We ran r2SCAN, static, by perturbation theory on Na4Sn3S8 (No. 81) and found that its d_powder(ω = 0) is 6.57 pm/V and its static SHG d_max (parallel polarizations) is 8.98 pm/V.